{"compound": "VSnSe2S2", "space_group": "P3m1, no. 156", "system": "uniaxial [1-100] strain of -4.5%, laterally clamped", "method": "DFT (LDA)", "D(E) averaged from about 0.2 eV below to about 0.2 eV above E_F [states/eV per atom]": 0.356, "spin polarization around the Fermi energy [%]": 50.89, "maximum site-projected spin moment [μ_B]": 1.165}
{"compound": "Ti3SeS2", "space_group": "Cm, no. 8", "system": "uniaxial strain ε = +1.6% along [100]", "method": "DFT (LDA)", "remark": "doubtful", "D(E) averaged from about 0.2 eV below to about 0.2 eV above E_F [states/eV per atom]": 0.199}
{"compound": "Hg3Sn2Se2Te3", "space_group": "I4mm, no. 107", "system": "2 GPa", "method": "DFT-PBE", "D(E) averaged from about 0.2 eV below to about 0.2 eV above E_F [states/eV per atom]": 0.391}
{"compound": "ZrRe2Mo", "space_group": "P2/m, no. 10", "system": "10 GPa", "method": "DFT-PBE", "D(E) averaged from about 0.2 eV below to about 0.2 eV above E_F [states/eV per atom]": 0.631, "mean carrier speed at the Fermi energy [10⁵ m/s]": 5.734}
{"compound": "PdS2", "space_group": "P63/mmc", "method": "optB86b-vdW", "remark": "doubtful", "D(E) averaged from about 0.2 eV below to about 0.2 eV above E_F [states/eV per atom]": 0.309}
{"compound": "InLa", "space_group": "Pm-3m, no. 221", "system": "with the lattice vectors of ThLa", "method": "r2SCAN+SOC", "D(E) averaged from about 0.2 eV below to about 0.2 eV above E_F [states/eV per atom]": 0.560, "mean carrier speed at the Fermi energy [10⁵ m/s]": 4.230}
{"compound": "Hg2BiBr", "space_group": "R-3m", "system": "at 2 GPa", "method": "DFT-r2SCAN", "D(E) averaged from about 0.2 eV below to about 0.2 eV above E_F [states/eV per atom]": 0.410, "mean carrier speed at the Fermi energy [10⁵ m/s]": 6.549}
{"compound": "TiTa2NbC4", "space_group": "Cmmm", "system": "+0.8% biaxial strain in the (001) plane", "method": "DFT-PBE", "D(E) averaged from about 0.2 eV below to about 0.2 eV above E_F [states/eV per atom]": 0.321, "E_strain [meV atom⁻¹]": 2.675, "mean biaxial stress (tension positive) [GPa]": 4.948}
{"compound": "Hf2ZrSe4Te2", "space_group": "P3m1", "method": "DFT (LDA)", "D(E) averaged from about 0.2 eV below to about 0.2 eV above E_F [states/eV per atom]": 0.201}
{"compound": "RhCd2", "space_group": "P4/mmm, no. 123", "method": "WC", "D(E) averaged from about 0.2 eV below to about 0.2 eV above E_F [states/eV per atom]": 0.355, "mean carrier speed at the Fermi energy [10⁵ m/s]": 7.491, "Voigt–Reuss–Hill shear modulus [GPa]": 48.59, "Hill Young's modulus E_H [GPa]": 126.6, "elastic constant C11 [GPa]": 190.9, "elastic constant C12 [GPa]": 35.19}
{"compound": "ScSn2", "space_group": "Fd-3m, no. 227", "method": "DFT-PBEsol", "D(E) averaged from about 0.2 eV below to about 0.2 eV above E_F [states/eV per atom]": 1.212}
{"compound": "RhIrO4", "space_group": "Cmmm, no. 65", "method": "DFT-PBEsol", "D(E) averaged from about 0.2 eV below to about 0.2 eV above E_F [states/eV per atom]": 0.505}
{"compound": "Pb2HfNbO6", "space_group": "P4mm, no. 99", "method": "DFT-PBEsol", "D(E) averaged from about 0.2 eV below to about 0.2 eV above E_F [states/eV per atom]": 0.446, "structural energy difference relative to the P4/mmm form [meV atom⁻¹]": 5.58}
{"compound": "PtTe2", "space_group": "P-3m1", "method": "MS2", "D(E) averaged from about 0.2 eV below to about 0.2 eV above E_F [states/eV per atom]": 0.395, "mean carrier speed at the Fermi energy [10⁵ m/s]": 5.799}
{"compound": "Co2SSb2O", "space_group": "Pm, no. 6", "system": "-1.5% equibiaxial strain in (010)", "method": "DFT-PBEsol", "remark": "doubtful", "D(E) averaged from about 0.2 eV below to about 0.2 eV above E_F [states/eV per atom]": 0.228}
{"compound": "HfV2WN4", "space_group": "P3m1, no. 156", "system": "4.5 GPa", "method": "DFT-PBEsol", "D(E) averaged from about 0.2 eV below to about 0.2 eV above E_F [states/eV per atom]": 0.425}
{"compound": "GeSi3C4", "space_group": "Pmm2", "system": "at 2 GPa", "method": "GFN1-xTB (tight binding)", "D(E) averaged from about 0.2 eV below to about 0.2 eV above E_F [states/eV per atom]": 0.227}
{"compound": "NbW", "space_group": "Cmmm, no. 65", "system": "uniaxial strain ε = -1.5% along [010]", "method": "optB88-vdW", "D(E) averaged from about 0.2 eV below to about 0.2 eV above E_F [states/eV per atom]": 0.603, "mean carrier speed at the Fermi energy [10⁵ m/s]": 7.803, "E_strain [meV atom⁻¹]": 2.536, "σ_uniaxial (tensile > 0) [GPa]": -3.176}
{"compound": "CoCu", "space_group": "R-3m, no. 166", "method": "DFT-PBEsol", "D(E) averaged from about 0.2 eV below to about 0.2 eV above E_F [states/eV per atom]": 0.981, "mean carrier speed at the Fermi energy [10⁵ m/s]": 3.419, "spin polarization around the Fermi energy [%]": -64.80, "maximum site-projected spin moment [μ_B]": 1.541, "structural energy difference relative to the P-6m2 form [meV atom⁻¹]": -15.20}
{"compound": "TiMoTe4", "space_group": "P-6m2", "system": "+1.5% shear strain between [11-20] and [0001]", "method": "rev-vdW-DF2", "D(E) averaged from about 0.2 eV below to about 0.2 eV above E_F [states/eV per atom]": 0.324}
{"compound": "PbGe", "space_group": "I-4m2", "method": "PBE+SOC", "D(E) averaged from about 0.2 eV below to about 0.2 eV above E_F [states/eV per atom]": 0.534, "mean carrier speed at the Fermi energy [10⁵ m/s]": 10.61}
{"compound": "AuSbTe2", "space_group": "P3m1, no. 156", "method": "DFT (LDA)", "D(E) averaged from about 0.2 eV below to about 0.2 eV above E_F [states/eV per atom]": 0.339}
{"compound": "fluorite-type PtSn2", "space_group": "Fm-3m", "method": "DFT-PBEsol", "D(E) averaged from about 0.2 eV below to about 0.2 eV above E_F [states/eV per atom]": 0.347}
{"compound": "TaMoSe4", "system": "isolated sheet, uniaxial strain ε_yy = +1%, y in-plane and ⊥ shortest lattice vector", "method": "DFT-r2SCAN", "D(E) averaged from about 0.2 eV below to about 0.2 eV above E_F [states/eV per atom]": 0.496, "E_strain [meV atom⁻¹]": 0.929, "uniaxial stress (tension positive) [N/m]": 0.995}
{"compound": "NiO", "space_group": "F-43m", "method": "DFT-r2SCAN", "D(E) averaged from about 0.2 eV below to about 0.2 eV above E_F [states/eV per atom]": 0.734, "mean carrier speed at the Fermi energy [10⁵ m/s]": 2.079, "spin polarization around the Fermi energy [%]": -100, "maximum site-projected spin moment [μ_B]": 1.604, "expt.": "NiO (rock salt, Fm-3m): ordered moment 2 μB (for Ni)"}
{"compound": "GeSiCSn", "space_group": "Pmm2, no. 25", "system": "1.5 GPa", "method": "DFT-PBEsol", "D(E) averaged from about 0.2 eV below to about 0.2 eV above E_F [states/eV per atom]": 0.260, "mean carrier speed at the Fermi energy [10⁵ m/s]": 8.451}
{"compound": "SnHgSeTe", "space_group": "R3m, no. 160", "method": "DFT-PBEsol", "D(E) averaged from about 0.2 eV below to about 0.2 eV above E_F [states/eV per atom]": 0.413, "mean carrier speed at the Fermi energy [10⁵ m/s]": 7.571}
{"compound": "TaNbCN", "space_group": "P3m1", "system": "+2.4% biaxial strain in the (0001) plane", "method": "rSCAN", "D(E) averaged from about 0.2 eV below to about 0.2 eV above E_F [states/eV per atom]": 0.441, "mean carrier speed at the Fermi energy [10⁵ m/s]": 4.672}
{"compound": "LaNiAl2", "space_group": "Cmmm", "method": "LAK", "D(E) averaged from about 0.2 eV below to about 0.2 eV above E_F [states/eV per atom]": 0.660}
{"compound": "CsCl-type TmCd", "space_group": "Pm-3m, no. 221", "method": "DFT-PBEsol", "D(E) averaged from about 0.2 eV below to about 0.2 eV above E_F [states/eV per atom]": 4.160, "mean carrier speed at the Fermi energy [10⁵ m/s]": 0.885, "spin polarization around the Fermi energy [%]": -85.97, "maximum site-projected spin moment [μ_B]": 1.288}
{"compound": "NiFe", "space_group": "P4/nmm, no. 129", "system": "+2% equibiaxial strain in (110)", "method": "DFT-PBEsol", "D(E) averaged from about 0.2 eV below to about 0.2 eV above E_F [states/eV per atom]": 0.951, "mean carrier speed at the Fermi energy [10⁵ m/s]": 2.981, "spin polarization around the Fermi energy [%]": -43.54, "maximum site-projected spin moment [μ_B]": 2.523, "expt.": "unstrained Fe0.5Ni0.5 (alloy, Fm-3m): ordered moment 2.6 μB (for Fe, neutron diffraction and magnetometry)"}
{"compound": "A15 Nb3Ge", "method": "optB88-vdW", "D(E) averaged from about 0.2 eV below to about 0.2 eV above E_F [states/eV per atom]": 1.452}